Simulation summary

crystal; symmetry; system; functional; remark; result
conversion of [TeO2(OH)(H2O)]⁻ into [TeO3]²⁻ + H2O + H⁺ in aqueous solution; -; -; r²SCAN-D4/SMD//B3LYP-D4 with 12 explicit outer waters; "the same calculation in ωB97M-V/SMD missed its lab check; the method's mean absolute error on like measurements is 2.6 log units"; acid ionization constant (pK_a) at 25 °C 8.5
amorphous In-Zn oxide (In:Zn = 1:2); -; O atom (neighbours Zn at 1.96 Å (which has 4 O), Zn at 1.99 Å (4 O), In at 2.20 Å (5 O), In at 2.26 Å (6 O)), defect-free, quenched sample 2, 1 eV broadening, energy scale calibrated to ZnO's measured peak; r²SCAN with half a core hole; "not checked against measurements; a learned potential made the glass"; "O K-edge XAS peak cross-section (1st of 4 peaks) 0.94 Mb; O K-edge XAS peak cross-section (peak 2 of 4) 0.97 Mb; O K-edge absorption cross section at the 3rd of 4 peaks 0.68 Mb; O K-edge absorption cross section at the 4th of 4 peaks 0.49 Mb"
IrAl; #221; O at a vacancy of Ir near Ir on Al's site; PBEsol + defect scattering theory; "not checked against measurements; spin-orbit coupling would change it"; specific residual resistivity (dilute limit) 104 μΩ cm per at.%
Ta2C; P-3m1; Cr on Ta's site, rich limits set by the pure elements or spontaneous vacancies, ignoring other compounds; RPBE on r²SCAN geometries; not checked against measurements; "defect formation energy of dissolved Cr, Ta-rich chemical potentials, bulk Cr reference 1.44 eV; defect formation energy of dissolved Cr, C-rich chemical potentials, bulk Cr reference 0.45 eV"
ZrF4 in amorphous form; -; reaction Zr(CH3)3* + F* + CH4(g) → Zr(CH3)4* + HF(g) at a top Zr atom (originally bonded to 6 F), lateral cell area of 1.39 nm²; ωB97M-V//r²SCAN+rVV10; "not checked against measurements; one site of one small amorphous model"; energy of reaction for ligand uptake 3.79 eV
cyclo[C(CH2CH3)(SiI)CHCHCHCH]* → EtCp* + SiI* on Co/Si-terminated CoSi2(110); -; -; RPBE//rev-vdW-DF2; the barrier may be too low, as DFT didn't follow the whole path; ETS − EIS, with the adsorbed reactant as initial state 0.82 eV
the gas-phase ion-pair formation e⁻ + Pt(OH)(Me-amd) → Pt(OH)⁻ + Me-amd⁺ (rearranged) + e⁻; -; Me-amd: N,N'-dimethylacetamidinato; ωB97M-V//ωB97X-D3(BJ); not checked against measurements; thermodynamic threshold energy at 0 K 10.26 eV
O vacancy with added H near the amorphous Al2O3/amorphous InGa3Zn2O8 interface; -; 5.2 angstroms inside the Al2O3 (amorphous) from interface 1; HISS; "one site in one model; a lower structure may be missing; the passivant doesn't stay bonded at the defect; its depth differs with its charge; not checked against measurements"; binding energy Eb referenced to an isolated H atom, positive for a bound state, with the defect charge unchanged at +2 1.43 eV